## Ge$_{2}$La$_{2}$MgZn [Immm, no. 71]
optB86b-vdW results
density of states within about 0.2 eV of the Fermi energy: 0.538 states/eV per atom

## Al$_{2}$C$_{2}$Cr$_{3}$Mo [P3m1, no. 156], under biaxial strain of +1% in the (10$\bar{1}$0) plane
hybrid DFT (HSE06) results
density of states within about 0.2 eV of the Fermi energy: 0.337 states/eV per atom
energy difference ΔE with respect to the unstrained lattice: 3.176 meV per atom
average in-plane stress (σ$_{xx}$ + σ$_{yy}$)/2 (tensile > 0): 4.581 GPa

## LaPo [Fm$\bar{3}$m, no. 225]
AM05+SOC results
density of states within about 0.2 eV of the Fermi energy: 0.843 states/eV per atom
mean Fermi speed: 5.350 10⁵ m/s

## O$_{4}$TiV [I$\bar{4}$m2, no. 119]
DFT (PBEsol) results
density of states within about 0.2 eV of the Fermi energy: 0.522 states/eV per atom
spin polarisation of the electronic states near the Fermi level: 90.12 %
maximum spin magnetic moment on a single atom: 0.905 μ_B

## 6R-Se$_{2}$Ta, (0001) plane strained biaxially by +1%, remaining dimensions unchanged
r2SCAN+rVV10 results
density of states within about 0.2 eV of the Fermi energy: 0.616 states/eV per atom
energy difference ΔE with respect to the unstrained lattice: 2.797 meV per atom
average in-plane stress (σ$_{xx}$ + σ$_{yy}$)/2 (tensile > 0): 1.969 GPa

## WCo4Al3 [I4/mmm]
DFT (LDA) results
density of states within about 0.2 eV of the Fermi energy: 0.761 states/eV per atom
spin polarisation of the electronic states near the Fermi level: -14.19 %
maximum spin magnetic moment on a single atom: 0.547 μ_B
magneto-crystalline anisotropy energy per atom (positive values indicate an easy axis): 0.016 meV per atom
magnetocrystalline anisotropy constant K (K > 0 for an easy axis): 0.212 MJ/m³
μ$_{orb}$ of the most magnetic element: 0.034 μ_B

## InAl3As4 [I4/mmm]
DFT (LDA) results
density of states within about 0.2 eV of the Fermi energy: 0.500 states/eV per atom

## Ba4Co [Pm-3m]
MS-B86bl results
density of states within about 0.2 eV of the Fermi energy: 1.188 states/eV per atom

## GaMg$_{2}$NiO$_{6}$ [R3, no. 146], under biaxial strain of -0.5% in the (0001) plane
DFT (r2SCAN) results
density of states within about 0.2 eV of the Fermi energy: 0.505 states/eV per atom
spin polarisation of the electronic states near the Fermi level: -96.61 %
maximum spin magnetic moment on a single atom: 0.169 μ_B
energy difference ΔE with respect to the unstrained lattice: 0.655 meV per atom
average in-plane stress (σ$_{xx}$ + σ$_{yy}$)/2 (tensile > 0): -1.686 GPa

## CrIn [Fd$\bar{3}$m, no. 227]
mBEEF results
density of states within about 0.2 eV of the Fermi energy: 0.455 states/eV per atom
mean Fermi speed: 6.898 10⁵ m/s
maximum spin magnetic moment on a single atom: 3.974 μ_B

## Hg2Sn2S3Te [P4mm]
PBEsol+D3(BJ) results
density of states within about 0.2 eV of the Fermi energy: 0.334 states/eV per atom

## CuNi$_{2}$Sn [Fm$\bar{3}$m, no. 225], applied [110]–[001] shear of +1.5%
v2-sregTM results
density of states within about 0.2 eV of the Fermi energy: 0.537 states/eV per atom
mean Fermi speed: 6.245 10⁵ m/s